Relaxed structures from a DFT study of SiH2I2 adsorbed on fluorinated bixbyite In2O3(111), with 3.4 bridging F per nm²

They can include metastable forms and reference structures, such as a clean host or a free molecule. Learned potentials proposed many of the starting structures, and made any amorphous part.

A slab (F12H2I2In48O66Si), relaxed in r2SCAN+rVV10 with the first 43 atoms held:
131
Lattice="14.3236 0 0 -7.1618 12.4046 0 0 0 30" pbc="T T F"
F 4.151 0.143 5.001
F 12.12 3.526 5
F 5.206 8.733 5
F -0.077 6.39 5.285
F 1.662 9.144 5.285
F -1.592 9.274 5.285
O 3.451 6.006 5.653
O -3.689 6.41 5.653
O 0.231 12.391 5.653
O 8.844 3.03 5.839
O 5.36 3.228 5.839
O 7.274 6.145 5.839
O 10.521 0.148 5.889
O 2.026 3.216 5.889
O 8.93 9.039 5.889
In -1.907 5.341 6.19
In 3.485 8.084 6.189
In -1.586 11.382 6.19
In 3.672 1.929 6.34
In 7.034 1.99 6.258
In 10.812 2.217 6.339
In 9.079 5.097 6.258
In 5.365 5.315 6.258
In 6.994 8.256 6.339
In -0.003 8.269 6.433
In 1.715 5.209 6.535
In -3.512 8.311 6.535
In 1.789 11.287 6.535
In 0.351 2.24 6.654
In -5.401 10.977 6.654
In 5.042 11.591 6.654
O 1.878 0.639 6.799
O 12.827 1.309 6.797
O 6.772 10.455 6.797
O -0.246 4.362 7.107
O 3.502 10.012 7.106
O -3.265 10.432 7.107
O 5.278 0.785 7.202
O 11.001 4.179 7.202
O 5.2 7.438 7.201
O -1.668 7.31 7.318
O 1.661 7.307 7.317
O -0.001 10.191 7.318
O 7.329 2.227 8.337
O 5.448 4.943 8.326
O 8.712 5.174 8.334
O 3.477 2.354 8.525
O 7.445 8.202 8.531
O 10.545 1.829 8.569
O 1.937 4.879 8.701
O -3.913 8.281 8.704
O 1.969 11.651 8.735
O 0.296 2.027 8.829
O -5.553 11.133 8.82
O 5.266 11.653 8.833
In 2.062 0.866 9.125
In 12.549 1.353 9.149
In 6.89 10.175 9.14
In 5.4 1.312 9.189
In 10.483 4.018 9.21
In 5.566 7.066 9.209
In 0.005 4.153 9.305
In -3.57 10.327 9.318
In 3.58 10.348 9.323
In 7.154 4.112 9.366
In 3.819 4.229 9.459
In 1.78 6.93 9.466
In 8.899 6.962 9.452
In -2.072 7.394 9.473
In 0.267 10.49 9.481
In 8.764 1.185 9.554
O -0.289 6.257 9.781
O 1.896 9.036 9.79
O -1.596 9.551 9.808
O -1.914 3.396 9.914
O 5.182 9.048 9.934
O -3.267 12.38 9.913
O 6.868 0.081 10.095
O 10.819 5.898 10.109
O 3.757 6.435 10.117
O 5.583 3.046 10.385
O 8.875 3.251 10.404
O 6.988 6.011 10.375
O 1.66 0.997 11.26
O 12.674 0.956 11.301
O 7.219 10.462 11.251
O 0.263 3.969 11.511
O 3.317 4.105 11.46
O 9.013 7.455 11.452
O -3.892 10.192 11.499
O 3.636 10.697 11.543
O 9.06 0.731 11.674
O -1.927 7.605 11.716
O 1.486 6.999 11.816
O 0.385 10.284 11.834
In -0.359 6.085 11.982
In 2.106 9.101 11.961
In -1.773 9.661 12.035
In -1.674 3.113 12.074
In 5.383 9.419 12.104
In -7.121 12.394 12.12
In -3.724 12.36 12.072
In 7.116 0.103 12.237
In 3.495 6.078 12.316
In 10.635 6.323 12.3
In 1.885 2.951 12.447
In 8.751 9.282 12.414
In 10.952 0.231 12.468
In 8.931 2.967 12.499
In 5.187 3.209 12.46
In 7.269 6.291 12.453
O 3.8 8.148 12.735
O -1.874 11.651 12.695
O -2.004 5.091 12.772
O 6.997 2.166 12.881
O 10.901 2.354 12.888
O 8.94 5.054 12.881
O 5.445 5.268 12.882
O 3.637 1.861 13.002
O 6.931 8.311 13.006
F 0.066 1.897 13.3
F -5.51 11.443 13.295
F 5.7 11.389 13.275
F 2.181 4.784 13.641
F -4.141 8.108 13.627
H 1.918 9.573 14.262
F 0.227 11.598 14.529
I -1.012 8.7 14.888
Si 0.983 10.312 15.138
I 3.207 12.185 15.227
H 1.138 10.276 16.593

A slab (F12H2I2In48O66Si), relaxed in r2SCAN+rVV10 with the first 43 atoms held:
131
Lattice="14.3236 0 0 -7.1618 12.4046 0 0 0 30" pbc="T T F"
F 4.151 0.143 5.001
F 12.12 3.526 5
F 5.206 8.733 5
F -0.077 6.39 5.285
F 1.662 9.144 5.285
F -1.592 9.274 5.285
O 3.451 6.006 5.653
O -3.689 6.41 5.653
O 0.231 12.391 5.653
O 8.844 3.03 5.839
O 5.36 3.228 5.839
O 7.274 6.145 5.839
O 10.521 0.148 5.889
O 2.026 3.216 5.889
O 8.93 9.039 5.889
In -1.907 5.341 6.19
In 3.485 8.084 6.189
In -1.586 11.382 6.19
In 3.672 1.929 6.34
In 7.034 1.99 6.258
In 10.812 2.217 6.339
In 9.079 5.097 6.258
In 5.365 5.315 6.258
In 6.994 8.256 6.339
In -0.003 8.269 6.433
In 1.715 5.209 6.535
In -3.512 8.311 6.535
In 1.789 11.287 6.535
In 0.351 2.24 6.654
In -5.401 10.977 6.654
In 5.042 11.591 6.654
O 1.878 0.639 6.799
O 12.827 1.309 6.797
O 6.772 10.455 6.797
O -0.246 4.362 7.107
O 3.502 10.012 7.106
O -3.265 10.432 7.107
O 5.278 0.785 7.202
O 11.001 4.179 7.202
O 5.2 7.438 7.201
O -1.668 7.31 7.318
O 1.661 7.307 7.317
O -0.001 10.191 7.318
O 7.314 2.239 8.328
O 5.453 4.937 8.32
O 8.719 5.203 8.326
O 10.56 1.849 8.541
O 3.479 2.337 8.53
O 7.443 8.222 8.525
O 1.924 4.874 8.712
O -3.909 8.279 8.706
O 1.971 11.65 8.703
O 0.29 2.039 8.844
O -5.56 11.136 8.835
O 5.263 11.653 8.832
In 12.543 1.353 9.148
In 6.879 10.184 9.148
In 2.061 0.87 9.152
In 5.422 1.281 9.209
In 10.49 4.044 9.209
In 5.567 7.066 9.203
In -0.006 4.158 9.332
In -3.578 10.326 9.315
In 3.574 10.34 9.309
In 7.155 4.128 9.364
In 8.886 6.981 9.444
In 8.758 1.2 9.467
In 3.824 4.213 9.453
In 1.793 6.923 9.473
In -2.066 7.385 9.475
In 0.272 10.485 9.471
O -0.306 6.245 9.832
O 1.899 9.036 9.775
O -1.603 9.528 9.794
O 5.183 9.043 9.929
O -3.259 12.368 9.928
O -1.927 3.401 9.959
O 6.881 0.041 10.131
O 10.826 5.917 10.146
O 3.782 6.408 10.107
O 5.595 3.038 10.377
O 8.88 3.319 10.373
O 6.993 6.029 10.369
O 12.655 0.945 11.295
O 1.665 0.973 11.288
O 7.162 10.478 11.292
O 3.307 4.065 11.443
O 8.982 7.522 11.43
O 9.124 0.848 11.472
O -3.885 10.211 11.52
O 3.626 10.667 11.512
O 0.203 3.985 11.602
O 1.558 6.972 11.738
O -1.921 7.595 11.783
O 0.377 10.189 11.829
In 2.122 9.082 11.969
In -1.763 9.668 11.983
In -1.676 3.001 12.092
In -0.312 6.108 12.052
In 5.358 9.405 12.101
In -3.653 12.346 12.095
In -7.152 12.392 12.158
In 7.332 -0.001 12.326
In 3.513 6.044 12.306
In 10.565 6.401 12.292
In 8.724 9.319 12.444
In 10.834 0.179 12.454
In 1.899 2.926 12.46
In 8.942 2.961 12.45
In 5.233 3.155 12.457
In 7.244 6.296 12.451
O 3.804 8.128 12.75
O -1.772 11.61 12.746
O 8.929 5.068 12.839
O 7.048 2.108 12.869
O -2.132 5.051 12.888
O 5.453 5.226 12.859
O 3.67 1.833 13.004
O 10.89 2.279 12.995
O 6.911 8.313 13.014
F 0.101 1.838 13.321
F -5.556 11.408 13.324
F 5.495 11.515 13.319
F 2.245 4.736 13.645
F -4.165 8.139 13.629
F 1.956 11.909 13.64
H -1.359 3.481 14.45
Si -2.078 4.772 14.68
H 10.816 5.144 14.814
I -0.39 6.754 14.905
I -1.956 4.266 17.227

A slab (F12H2I2In48O66Si), relaxed in r2SCAN+rVV10 with the first 43 atoms held:
131
Lattice="14.3236 0 0 -7.1618 12.4046 0 0 0 30" pbc="T T F"
F 4.151 0.143 5.001
F 12.12 3.526 5
F 5.206 8.733 5
F -0.077 6.39 5.285
F 1.662 9.144 5.285
F -1.592 9.274 5.285
O 3.451 6.006 5.653
O -3.689 6.41 5.653
O 0.231 12.391 5.653
O 8.844 3.03 5.839
O 5.36 3.228 5.839
O 7.274 6.145 5.839
O 10.521 0.148 5.889
O 2.026 3.216 5.889
O 8.93 9.039 5.889
In -1.907 5.341 6.19
In 3.485 8.084 6.189
In -1.586 11.382 6.19
In 3.672 1.929 6.34
In 7.034 1.99 6.258
In 10.812 2.217 6.339
In 9.079 5.097 6.258
In 5.365 5.315 6.258
In 6.994 8.256 6.339
In -0.003 8.269 6.433
In 1.715 5.209 6.535
In -3.512 8.311 6.535
In 1.789 11.287 6.535
In 0.351 2.24 6.654
In -5.401 10.977 6.654
In 5.042 11.591 6.654
O 1.878 0.639 6.799
O 12.827 1.309 6.797
O 6.772 10.455 6.797
O -0.246 4.362 7.107
O 3.502 10.012 7.106
O -3.265 10.432 7.107
O 5.278 0.785 7.202
O 11.001 4.179 7.202
O 5.2 7.438 7.201
O -1.668 7.31 7.318
O 1.661 7.307 7.317
O -0.001 10.191 7.318
O 7.315 2.254 8.322
O 5.46 4.931 8.315
O 8.718 5.202 8.323
O 10.558 1.852 8.542
O 3.476 2.336 8.534
O 7.443 8.226 8.518
O 1.925 4.872 8.712
O -3.907 8.278 8.708
O 1.973 11.649 8.703
O 0.294 2.052 8.849
O -5.554 11.133 8.844
O 5.255 11.647 8.83
In 12.546 1.348 9.131
In 6.878 10.189 9.149
In 2.057 0.87 9.163
In 5.412 1.289 9.205
In 10.479 4.034 9.203
In 5.577 7.067 9.197
In -0.013 4.184 9.322
In -3.563 10.32 9.345
In 3.563 10.326 9.324
In 7.153 4.129 9.365
In 8.882 6.982 9.428
In 8.748 1.2 9.46
In 3.828 4.215 9.455
In 1.816 6.928 9.463
In -2.069 7.381 9.472
In 0.273 10.489 9.481
O -0.309 6.257 9.83
O 1.91 9.024 9.795
O -1.603 9.511 9.838
O -1.923 3.409 9.947
O 5.19 9.041 9.929
O -3.27 12.372 9.944
O 6.876 0.075 10.107
O 10.816 5.897 10.148
O 3.811 6.387 10.092
O 5.588 3.044 10.38
O 8.874 3.327 10.38
O 7 6.027 10.37
O 12.676 0.933 11.261
O 1.656 1.001 11.312
O 7.161 10.482 11.297
O 8.964 7.553 11.404
O 9.129 0.864 11.464
O 3.302 4.064 11.453
O 3.624 10.648 11.533
O 0.16 4.049 11.638
O -3.855 10.205 11.564
O 1.605 6.917 11.666
O 0.407 10.28 11.716
O -1.967 7.529 11.759
In 2.071 9.062 12.045
In -1.66 2.988 12.053
In -0.283 6.17 12.067
In 5.348 9.393 12.095
In -1.692 9.635 12.069
In -3.631 12.344 12.112
In -7.153 12.397 12.16
In 7.336 0.02 12.307
In 3.529 6.045 12.29
In 10.539 6.428 12.256
In 10.838 0.168 12.425
In 7.244 6.309 12.446
In 8.722 9.335 12.442
In 1.889 2.942 12.465
In 8.959 2.97 12.456
In 5.237 3.153 12.459
O 3.806 8.113 12.744
O 8.954 5.094 12.836
O -1.75 11.621 12.757
O 7.062 2.13 12.877
O 10.928 2.276 12.92
O 5.462 5.223 12.864
O 3.665 1.841 13.019
O 6.912 8.32 13.022
O -2.132 5.028 13.113
F 0.027 1.907 13.32
F -5.569 11.428 13.337
F 5.504 11.558 13.331
F 2.171 4.748 13.645
F -4.202 8.112 13.639
F 1.97 11.952 13.646
I 0.048 8.158 14.347
Si -2.163 5.079 14.785
H -2.536 6.45 15.18
H -0.839 4.642 15.277
I 10.479 3.652 15.851

A slab (F12H2I2In48O66Si), relaxed in r2SCAN+rVV10 with the first 43 atoms held:
131
Lattice="14.3236 0 0 -7.1618 12.4046 0 0 0 30" pbc="T T F"
F 4.151 0.143 5.001
F 12.12 3.526 5
F 5.206 8.733 5
F -0.077 6.39 5.285
F 1.662 9.144 5.285
F -1.592 9.274 5.285
O 3.451 6.006 5.653
O -3.689 6.41 5.653
O 0.231 12.391 5.653
O 8.844 3.03 5.839
O 5.36 3.228 5.839
O 7.274 6.145 5.839
O 10.521 0.148 5.889
O 2.026 3.216 5.889
O 8.93 9.039 5.889
In -1.907 5.341 6.19
In 3.485 8.084 6.189
In -1.586 11.382 6.19
In 3.672 1.929 6.34
In 7.034 1.99 6.258
In 10.812 2.217 6.339
In 9.079 5.097 6.258
In 5.365 5.315 6.258
In 6.994 8.256 6.339
In -0.003 8.269 6.433
In 1.715 5.209 6.535
In -3.512 8.311 6.535
In 1.789 11.287 6.535
In 0.351 2.24 6.654
In -5.401 10.977 6.654
In 5.042 11.591 6.654
O 1.878 0.639 6.799
O 12.827 1.309 6.797
O 6.772 10.455 6.797
O -0.246 4.362 7.107
O 3.502 10.012 7.106
O -3.265 10.432 7.107
O 5.278 0.785 7.202
O 11.001 4.179 7.202
O 5.2 7.438 7.201
O -1.668 7.31 7.318
O 1.661 7.307 7.317
O -0.001 10.191 7.318
O 7.313 2.257 8.314
O 5.436 4.936 8.319
O 8.706 5.217 8.31
O 10.553 1.845 8.532
O 3.486 2.338 8.545
O 7.439 8.226 8.538
O 1.932 4.863 8.72
O -3.922 8.291 8.696
O 1.972 11.645 8.708
O -5.557 11.149 8.85
O 5.252 11.645 8.839
O 0.302 2.026 8.858
In 2.06 0.877 9.154
In 5.42 1.292 9.194
In 12.538 1.35 9.152
In 10.485 4.046 9.2
In 5.562 7.064 9.207
In 6.876 10.191 9.16
In 7.164 4.146 9.328
In -0.023 4.177 9.323
In -3.561 10.315 9.316
In 3.557 10.324 9.34
In 8.894 6.982 9.45
In 8.753 1.208 9.45
In 3.816 4.21 9.478
In 1.783 6.917 9.484
In -2.077 7.397 9.473
In 0.273 10.493 9.474
O -0.313 6.262 9.803
O 1.909 9.01 9.821
O -1.604 9.555 9.806
O -1.933 3.396 9.921
O 5.184 9.038 9.948
O -3.276 12.379 9.933
O 6.877 0.093 10.103
O 10.79 5.92 10.1
O 3.793 6.349 10.136
O 5.614 3.052 10.355
O 8.87 3.335 10.369
O 6.984 6.021 10.375
O 12.666 0.976 11.292
O 7.176 10.516 11.307
O 1.757 1.039 11.404
O 9.128 0.883 11.459
O 3.398 3.941 11.541
O 0.226 3.993 11.53
O 8.988 7.484 11.453
O -3.875 10.171 11.523
O 3.612 10.664 11.555
O 1.556 6.88 11.71
O -1.99 7.613 11.689
O 0.4 10.316 11.697
In -1.733 3.101 12.086
In -0.376 6.146 12.06
In 2.029 9.052 12.074
In 5.334 9.415 12.111
In -1.685 9.643 12.062
In -3.679 12.25 12.051
In 0.002 0.028 12.17
In 7.336 0.025 12.283
In 3.509 6.057 12.313
In 10.618 6.344 12.298
In 10.835 0.19 12.444
In 8.972 2.966 12.445
In 5.352 3.277 12.4
In 7.291 6.329 12.444
In 8.736 9.299 12.44
In 1.803 2.996 12.471
O -2.052 5.076 12.744
O 3.783 8.124 12.748
O -1.794 11.659 12.728
O 7.041 2.133 12.892
O 8.934 5.054 12.869
O 5.47 5.298 12.891
O 10.892 2.263 13.009
O 6.907 8.341 13.012
O 3.789 1.793 13.265
F 0.002 1.926 13.306
F -5.508 11.458 13.324
F 5.517 11.557 13.342
F -4.193 8.122 13.645
F 1.921 11.978 13.642
F 2.229 4.736 13.67
I -0.027 8.299 14.339
Si 4.072 1.682 14.898
H 4.617 0.366 15.275
H 4.966 2.806 15.271
I 1.936 1.997 16.029
